compound, space group, system, functional, cell volume per atom [A^3/atom]
InGaP2, P4/mmm, -, MACE-MPA-0 (machine-learned potential), 19
SiSn, P-6m2, +2.25% biaxial strain in the (0001) plane, r2SCAN meta-GGA, 28